rSCAN gives Bi_{Sn} in SnSi₅ (P3m1, No. 156) (on 1 of 4 sublattice sites) (remark: doubtful: it includes the strain energy of another functional's geometry) a substitutional energy of 1.17 eV.

MS2 gives a two-dimensional (2D) nanosheet of MoSeTe (P6₃mc, No. 186) (1 ML) a calculated Eg of 1.32 eV.

PBEsol predicts that BaSrZrSnO₆ (I4̄, No. 82) has a ΔHf of -2.90 eV per atom.

revPBE+D3(BJ) predicts that a neutral Se-on-Te antisite (next to 2 Bi and 1 Sb) in BiSb3Se3Te3 (Pm) (40-atom cell, from the pure elements) (remark: doubtful: it includes the strain energy of another functional's geometry) has a defect formation energy of -0.15 eV.

r²SCAN gives a neutral O vacancy (site 2 of 2) in Sr2CrO4Cl (Pbcm) (32-atom cell) a net μ_spin per cell of 6 μB.

r2SCAN+rVV10 predicts that α-titanium tribromide has a mean density of states in a window of roughly ±0.2 eV centred on EF of 0.713 states/eV per atom, a spin polarization around the Fermi energy of 100 % and a maximum local spin moment of 0.889 μB.

As measured, Fe (Im-3m) has an ordered moment of 2.18 μB (for Fe, net of 3d and 4s parts, neutron diffraction). optB88-vdW predicts that alpha-iron has a mean density of states in a window of roughly ±0.2 eV centred on EF of 0.964 states/eV per atom, an average vF of 3.965 10⁵ m/s, a spin polarization around the Fermi energy of 45.27 % and a maximum local spin moment of 2.213 μB.

PBE predicts that Zr2NbC3 (Immm) has a ΔHf of -0.84 eV per atom.

PBEsol predicts that CuScW₂O₈ (C2/c, No. 15) has a cell volume per atom of 11.3 Å3/atom.

LAK gives a neutral S interstitial in Cd5S2SeTe2 (Cm) (30-atom cell, from the pure elements) (remark: doubtful: it includes the strain energy of another functional's geometry) a defect formation energy of 1.29 eV.

HSE06 gives the (112̄0) HgZnSSe surface (R3m, No. 160) (16.3 Å thin film) an EA of 4.46 eV.

PET-MAD-S 1.6 (machine-learned potential) predicts that the (010) surface of PtCu3 (C2/m) (5.4 Å film) has a γ_surf of 1.97 J m-2.

RPBE+D3 gives Pb_{Ga} (site 1 of 2) in InGa₂Al₃As₆ (Pm, No. 6) (on 1 of 4 sublattice sites) (remark: doubtful) a net μ_spin per cell of 0.002 μB and a maximum local spin moment of 0.000 μB.

PBE gives the (112̄0) TiAl₄ surface (R3̄m, No. 166) (8.8 Å thin film) a vacuum work function of 3.70 eV.

In the lab, bulk BN (h-BN, P63/mmc) shows a band gap of 6.1 eV. PBE0@PBE gives the (101̄0) w-boron nitride surface (4.4 Å thin film) a calculated Eg of 6.23 eV.

PBEsol predicts that the (11-20) surface of Ti2Co2NiSi4 (P3m1) (3.7 Å film) has a mean density of states in a window of roughly ±0.2 eV centred on EF of 0.661 states/eV per atom.